Compound  Symmetry  Theory  Result
Al2 Ga3 Sc1  P3̄m1, No. 164  DFT-PBEsol  single-crystal elastic constant C33 156.0 GPa; single-crystal elastic constant C44 48.38 GPa; ωp ∥ c 3.206 eV; bulk resistivity × MFP, basal plane 21.08 10⁻¹⁶ Ω m²; isotropic Poisson ratio (VRH) 0.265; longitudinal sound speed in the polycrystalline material 5.303 km s⁻¹
Ga6 Sc1 Y2  P6/mmm, No. 191  DFT-PBEsol  single-crystal elastic constant C33 61.77 GPa; single-crystal elastic constant C44 60.56 GPa; isotropic Poisson ratio (VRH) 0.242; longitudinal sound speed in the polycrystalline material 4.735 km s⁻¹; polycrystalline shear wave velocity 2.762 km s⁻¹; elastic Debye temperature θD 339.4 K
Al6 N8 Si1 Zn1  P4̄2m, No. 111  DFT-PBEsol  single-crystal elastic constant C33 270.1 GPa; single-crystal elastic constant C44 167.3 GPa; isotropic Poisson ratio (VRH) 0.259; longitudinal sound speed in the polycrystalline material 9.855 km s⁻¹; polycrystalline shear wave velocity 5.618 km s⁻¹; elastic Debye temperature θD 850.3 K
Al4 Pt1 Sn1  P4/mmm, No. 123  hybrid DFT (HSE06)  single-crystal elastic constant C33 139.2 GPa; single-crystal elastic constant C44 46.31 GPa; isotropic Poisson ratio (VRH) 0.313; longitudinal sound speed in the polycrystalline material 4.963 km s⁻¹; polycrystalline shear wave velocity 2.587 km s⁻¹; elastic Debye temperature θD 318.9 K
Lu3 S2  R3̄m, No. 166  DFT-PBEsol  single-crystal elastic constant C33 142.6 GPa; single-crystal elastic constant C44 62.90 GPa; isotropic Poisson ratio (VRH) 0.252; longitudinal sound speed in the polycrystalline material 4.077 km s⁻¹; polycrystalline shear wave velocity 2.348 km s⁻¹; elastic Debye temperature θD 280.5 K
ordered ZrSe₁.₅Te₀.₅  P3m1, No. 156  rev-vdW-DF2  single-crystal elastic constant C33 39.71 GPa; single-crystal elastic constant C44 11.81 GPa; isotropic Poisson ratio (VRH) 0.225
Ca2 In1 N1 Pd1  P4/mmm, No. 123  DFT-PBEsol  single-crystal elastic constant C33 162.8 GPa; single-crystal elastic constant C44 48.09 GPa; isotropic Poisson ratio (VRH) 0.278; longitudinal sound speed in the polycrystalline material 4.803 km s⁻¹; polycrystalline shear wave velocity 2.664 km s⁻¹; elastic Debye temperature θD 329.3 K
Hf2 N6 Ti3 Zr1  P3̄m1, No. 164  DFT-PBEsol  single-crystal elastic constant C33 475.4 GPa; single-crystal elastic constant C44 215.3 GPa; isotropic Poisson ratio (VRH) 0.234; longitudinal sound speed in the polycrystalline material 7.607 km s⁻¹; polycrystalline shear wave velocity 4.480 km s⁻¹; elastic Debye temperature θD 676.0 K
Al2 Cu2 Nb2 Ni1 Rh1  P4̄m2, No. 115  DFT-PBEsol  single-crystal elastic constant C33 219.1 GPa; single-crystal elastic constant C44 88.40 GPa; isotropic Poisson ratio (VRH) 0.382; longitudinal sound speed in the polycrystalline material 5.674 km s⁻¹; polycrystalline shear wave velocity 2.484 km s⁻¹; elastic Debye temperature θD 347.8 K
Ru3 Ti1  P6₃/mmc, No. 194  DFT-PBEsol  single-crystal elastic constant C33 460.1 GPa; single-crystal elastic constant C44 99.86 GPa; isotropic Poisson ratio (VRH) 0.342; longitudinal sound speed in the polycrystalline material 6.179 km s⁻¹; polycrystalline shear wave velocity 3.030 km s⁻¹; elastic Debye temperature θD 422.7 K
C5 Ta1 Ti4  I4/m, No. 87  DFT-PBEsol  single-crystal elastic constant C33 597.6 GPa; single-crystal elastic constant C44 194.8 GPa; isotropic Poisson ratio (VRH) 0.203; longitudinal sound speed in the polycrystalline material 8.916 km s⁻¹; polycrystalline shear wave velocity 5.441 km s⁻¹; elastic Debye temperature θD 826.9 K
Bi2 Ca2 Cs1 Rb1  P4mm, No. 99  DFT-PBEsol  single-crystal elastic constant C33 26.51 GPa; single-crystal elastic constant C44 5.90 GPa; isotropic Poisson ratio (VRH) 0.278; longitudinal sound speed in the polycrystalline material 2.507 km s⁻¹; polycrystalline shear wave velocity 1.390 km s⁻¹; elastic Debye temperature θD 131.8 K
Ca3 O7 Ti2  I4/mmm, No. 139  DFT-PBEsol  single-crystal elastic constant C33 296.9 GPa; single-crystal elastic constant C44 82.46 GPa; isotropic Poisson ratio (VRH) 0.262; longitudinal sound speed in the polycrystalline material 8.663 km s⁻¹; polycrystalline shear wave velocity 4.918 km s⁻¹; elastic Debye temperature θD 713.2 K
Sr2ZnAgP2  P-6m2  DFT-PBEsol  single-crystal elastic constant C33 70.22 GPa; single-crystal elastic constant C44 32.78 GPa; Drude plasma energy ħω_p averaged over directions 3.243 eV; ħω_p,ab 3.863 eV; ωp ∥ c 1.310 eV; direction-averaged ρλ 20.05 10⁻¹⁶ Ω m²
Ba2 Cl2 F1 H1  P4̄m2, No. 115  HSE12  single-crystal elastic constant C33 55.38 GPa; single-crystal elastic constant C44 19.82 GPa; isotropic Poisson ratio (VRH) 0.289; longitudinal sound speed in the polycrystalline material 3.904 km s⁻¹; polycrystalline shear wave velocity 2.125 km s⁻¹; elastic Debye temperature θD 247.1 K
CaRu2Sb2  I4/mmm  hybrid DFT (HSE06)  single-crystal elastic constant C33 161.4 GPa; single-crystal elastic constant C44 34.54 GPa; isotropic Poisson ratio (VRH) 0.301; longitudinal sound speed in the polycrystalline material 4.755 km s⁻¹; polycrystalline shear wave velocity 2.537 km s⁻¹; elastic Debye temperature θD 304.1 K
SrAl2HfO6  R3  DFT-PBEsol  single-crystal elastic constant C33 257.1 GPa; single-crystal elastic constant C44 80.38 GPa; isotropic Poisson ratio (VRH) 0.256; longitudinal sound speed in the polycrystalline material 6.689 km s⁻¹; polycrystalline shear wave velocity 3.830 km s⁻¹; elastic Debye temperature θD 578.4 K
Cu1 Ta2 V3  R3̄m, No. 166  hybrid DFT (HSE06)  single-crystal elastic constant C33 385.4 GPa; single-crystal elastic constant C44 84.24 GPa; isotropic Poisson ratio (VRH) 0.322; longitudinal sound speed in the polycrystalline material 5.391 km s⁻¹; polycrystalline shear wave velocity 2.762 km s⁻¹; elastic Debye temperature θD 377.6 K
Ba2Zn2SiGe  P-6m2  DFT-PBEsol  single-crystal elastic constant C33 71.99 GPa; single-crystal elastic constant C44 30.88 GPa; isotropic Poisson ratio (VRH) 0.226; longitudinal sound speed in the polycrystalline material 4.097 km s⁻¹; polycrystalline shear wave velocity 2.437 km s⁻¹; elastic Debye temperature θD 270.3 K
Al2 Ge1 Ru2  P3̄m1, No. 164  hybrid DFT (HSE06)  single-crystal elastic constant C33 325.7 GPa; single-crystal elastic constant C44 71.40 GPa; isotropic Poisson ratio (VRH) 0.325; longitudinal sound speed in the polycrystalline material 6.217 km s⁻¹; polycrystalline shear wave velocity 3.166 km s⁻¹; elastic Debye temperature θD 426.2 K
Ir3 Mo1 Ru3 Ti1  P4mm, No. 99  DFT-PBEsol  single-crystal elastic constant C33 459.7 GPa; single-crystal elastic constant C44 227.2 GPa; isotropic Poisson ratio (VRH) 0.272; longitudinal sound speed in the polycrystalline material 6.014 km s⁻¹; polycrystalline shear wave velocity 3.364 km s⁻¹; elastic Debye temperature θD 462.5 K
ScAlSi  P-62m  DFT-PBEsol  single-crystal elastic constant C33 151.2 GPa; single-crystal elastic constant C44 77.93 GPa; isotropic Poisson ratio (VRH) 0.235; longitudinal sound speed in the polycrystalline material 7.560 km s⁻¹; polycrystalline shear wave velocity 4.449 km s⁻¹; elastic Debye temperature θD 573.4 K
Ba1 Cd1 In3  I4mm, No. 107  DFT-PBEsol  single-crystal elastic constant C33 67.71 GPa; single-crystal elastic constant C44 23.74 GPa; Drude plasma energy ħω_p averaged over directions 4.919 eV; ħω_p,ab 5.394 eV; ωp ∥ c 3.793 eV; direction-averaged ρλ 17.79 10⁻¹⁶ Ω m²
Bi2 Cu1 Ga3 Se2  P4̄m2, No. 115  DFT-PBEsol  single-crystal elastic constant C33 65.67 GPa; single-crystal elastic constant C44 26.73 GPa; isotropic Poisson ratio (VRH) 0.331; longitudinal sound speed in the polycrystalline material 3.440 km s⁻¹; polycrystalline shear wave velocity 1.730 km s⁻¹; elastic Debye temperature θD 194.0 K
Co2 Li1 P2  I4/mmm, No. 139  hybrid DFT (HSE06)  single-crystal elastic constant C33 325.6 GPa; single-crystal elastic constant C44 65.72 GPa; isotropic Poisson ratio (VRH) 0.254; longitudinal sound speed in the polycrystalline material 7.472 km s⁻¹; polycrystalline shear wave velocity 4.291 km s⁻¹; elastic Debye temperature θD 620.1 K
C3 W4  I4/mmm, No. 139  DFT-PBEsol  single-crystal elastic constant C33 796.2 GPa; single-crystal elastic constant C44 162.2 GPa; isotropic Poisson ratio (VRH) 0.252; longitudinal sound speed in the polycrystalline material 6.328 km s⁻¹; polycrystalline shear wave velocity 3.645 km s⁻¹; elastic Debye temperature θD 539.2 K
C1 Fe1 Se2 Ta1  P3m1, No. 156  HSE06+D3(BJ)  single-crystal elastic constant C33 92.81 GPa; single-crystal elastic constant C44 32.18 GPa; isotropic Poisson ratio (VRH) 0.249
C2 In1 Mo4 Zn1  P6̄m2, No. 187  DFT-PBEsol  single-crystal elastic constant C33 290.9 GPa; single-crystal elastic constant C44 115.3 GPa; isotropic Poisson ratio (VRH) 0.273; longitudinal sound speed in the polycrystalline material 6.076 km s⁻¹; polycrystalline shear wave velocity 3.395 km s⁻¹; elastic Debye temperature θD 471.0 K
B1 Na1 O4 Ti1  I4̄, No. 82  DFT-PBEsol  single-crystal elastic constant C33 107.3 GPa; single-crystal elastic constant C44 26.76 GPa; isotropic Poisson ratio (VRH) 0.266; longitudinal sound speed in the polycrystalline material 6.228 km s⁻¹; polycrystalline shear wave velocity 3.516 km s⁻¹; elastic Debye temperature θD 498.6 K
Hf2 La1 Na1 O6  R3, No. 146  hybrid DFT (HSE06)  single-crystal elastic constant C33 197.4 GPa; single-crystal elastic constant C44 75.98 GPa; isotropic Poisson ratio (VRH) 0.276; longitudinal sound speed in the polycrystalline material 5.760 km s⁻¹; polycrystalline shear wave velocity 3.203 km s⁻¹; elastic Debye temperature θD 447.8 K
Cu2CaSiSe4  I-42m  LC-ωPBE  single-crystal elastic constant C33 49.86 GPa; single-crystal elastic constant C44 24.17 GPa; isotropic Poisson ratio (VRH) 0.386; longitudinal sound speed in the polycrystalline material 4.033 km s⁻¹; polycrystalline shear wave velocity 1.740 km s⁻¹; elastic Debye temperature θD 206.9 K
La2GaNiB2N2  P-4m2  DFT-PBEsol  single-crystal elastic constant C33 288.6 GPa; single-crystal elastic constant C44 80.27 GPa; isotropic Poisson ratio (VRH) 0.273; longitudinal sound speed in the polycrystalline material 6.082 km s⁻¹; polycrystalline shear wave velocity 3.401 km s⁻¹; elastic Debye temperature θD 475.7 K